Computed values

Compound & Symmetry & System & Method & Remark & Result \\
\hline
Sn2HfF8 & - & neutral F vacancy (site 3 of 3) in a sheet, 33-atom cell & r²SCAN & doubtful & ionization potential (IP) 4.50 eV \\
Cd2ZnS2Te & #44 & - & PET-MAD-S 1.6 (machine-learned potential) & - & bulk modulus K 54 GPa \\
Co3NiCu2(11-20) surface & #187 & slab thickness = 6.2 Å & HSE06 & doubtful: the run may have ended in a false, metastable or unconverged electronic or spin state & work function 4.31 eV \\
WMoCr(100) surface & #129 & slab thickness = 9.1 Å & mBEEF & doubtful: it includes the strain energy of another functional's geometry & surface energy 3.40 J/m² \\
HfZrTa2Ge2 & #107 & substitutional vanadium on the tantalum site, 1-in-10 replacement & HSE06 & - & near-Fermi-level density of states (DOS, window half-width ≈ 0.4 eV) 0.360 states/eV per atom \\
TiMnCoSn & #216 & - & GGA-PBEsol & - & near-Fermi-level density of states (DOS, window half-width ≈ 0.4 eV) 0.611 states/eV per atom \\
Mg2YBiO6 & #146 & neutral oxygen monovacancy (V_{O}) (site 2 of 2), 40-atom supercell, elemental reference states & LDA & doubtful: it includes the strain energy of another functional's geometry & formation energy E_f 3.26 eV \\
Rh5Zn & - & (101)-oriented slab, film thickness ~10 Å, {331}-oriented with respect to the parent cubic axes, Co in place of the outermost Rh & GGA-PBEsol & - & calculated bandgap 0.00 eV \\